Calculated properties

At the r2SCAN meta-GGA level, Li3AlBi2 in Ibam shows a ⟨ωph⟩ of 173 cm-1, a Debye temperature from the mean lattice vibrational frequency of 331 K, a maximum phonon gap width Δω_max of 76 cm-1, a zero-point energy (ZPE) of 32.1 meV per atom and a cV(298 K) of 0.298 J g⁻¹ K⁻¹. According to r2SCAN+U, CoO in R-3m has a cobalt phonon band centre of 208 cm-1 and an oxygen phonon band centre of 384 cm-1. At the r2SCAN meta-GGA level, BaNbF7 in P2_1/m shows a barium phonon band centre of 99 cm-1, a niobium phonon band centre of 292 cm-1 and a fluorine phonon band centre of 303 cm-1. At the r2SCAN meta-GGA level, Sm(OH)2Cl in Pnma shows a samarium phonon band centre of 133 cm-1, an oxygen phonon band centre of 416 cm-1, a hydrogen phonon band centre of 1633 cm-1 and a chlorine phonon band centre of 155 cm-1.